First-principles data

With r²SCAN+rVV10, we obtain for Ca2 F6 Pb1 (#164) a formation enthalpy of -3.70 eV/atom.

Calculations on Au3 Ba1 Pt2 (#191) with r2SCAN yield a formation enthalpy of -0.49 eV/atom.

Calculations on SrCaMg4N4 (C2/m) with HSE06 yield a formation enthalpy of -0.75 eV/atom.

With r2SCAN, we obtain for Co8 Fe3 Ge4 Ti1 (#221) a formation enthalpy of -0.27 eV/atom.

With r2SCAN, we obtain for Cd1 Pt1 (#198) a formation enthalpy of -0.26 eV/atom.

Calculations on Hg3 Mg8 Tc1 Te12 (#1) with r²SCANh yield a formation enthalpy of -0.74 eV/atom.

With r2SCAN, we obtain for Ba23HgSb8(BO3)8 (P3m1) a formation enthalpy of -2.46 eV/atom.

With r²SCAN+rVV10, we obtain for Ge2 In3 Te6 (#166) (spin polarization neglected) a formation enthalpy of -0.26 eV/atom.

With r2SCAN, we obtain for Co47RuSi23B (Pm) a formation enthalpy of -0.29 eV/atom.

Calculations on Ca1 La1 Si2 (#38) with r2SCAN yield a formation enthalpy of -0.70 eV/atom.

With r²SCAN+rVV10, we obtain for As4 Cs1 K3 Si2 (#12) a formation enthalpy of -0.59 eV/atom.

Calculations on NaAuIn3Pb (Cmcm) with r2SCAN yield a formation enthalpy of -0.25 eV/atom.

Calculations on Li29Mg2O(CN2)15(NH2) (#8) with r2SCAN yield a formation enthalpy of -0.78 eV/atom.

With r2SCAN, we obtain for Ge3 Li2 Pr2 (#63) a formation enthalpy of -0.79 eV/atom.

With r²SCAN+rVV10, we obtain for Cu2Se3 (C2) a formation enthalpy of -0.07 eV/atom.

Calculations on FeCo47Si23B (Pm) with r2SCAN yield a formation enthalpy of -0.30 eV/atom.

With r²SCAN+U, we obtain for KCuO2 (Pnma) a formation enthalpy of -1.13 eV/atom.

With r²SCAN+rVV10, we obtain for Nd1 S4 Sb1 Sr1 (#62) a formation enthalpy of -1.71 eV/atom.

Calculations on c-boron arsenide with HSE06 yield a formation enthalpy of -0.11 eV/atom.

Calculations on Ac1 Gd1 O6 U1 (#11) with r2SCAN yield a formation enthalpy of -3.63 eV/atom.

Calculations on Cs2Li2CuGaS4 (Ibam) with r2SCAN yield a formation enthalpy of -1.25 eV/atom.

With HSE06, we obtain for K2 Mg1 O4 Sn1 (#29) a formation enthalpy of -1.87 eV/atom.

Calculations on Al1 Mo4 N6 (#162) with r2SCAN yield a formation enthalpy of -0.72 eV/atom.

Calculations on lead selenate (#141) with r²SCAN+rVV10 yield a formation enthalpy of -1.04 eV/atom. As measured, PbSeO4 (P21/c) has a formation enthalpy of -148 kcal/mol (single crystal, 298 K).

With HSE06, we obtain for In1 P1 S4 (#82) a formation enthalpy of -0.46 eV/atom.

Calculations on Al4 In1 Rh6 Sn1 (#47) with r2SCAN yield a formation enthalpy of -0.90 eV/atom.

Calculations on In7Ga8Al16IrO48 (P1) with HSE06 yield a formation enthalpy of -2.35 eV/atom.

Calculations on Cs2BaAu4 (Immm) with r2SCAN yield a formation enthalpy of -0.50 eV/atom.

With r²SCAN+rVV10, we obtain for Hf4 S1 Se7 (#156) a formation enthalpy of -1.58 eV/atom.

With r²SCAN+rVV10, we obtain for Hf1 Ru1 Te1 (#216) a formation enthalpy of -0.72 eV/atom.

Calculations on CsAlTiO4 (Pna21) with r²SCAN+rVV10 yield a formation enthalpy of -3.10 eV/atom.

With r2SCAN, we obtain for TaO(AsO4) (Cmc21) a formation enthalpy of -2.23 eV/atom.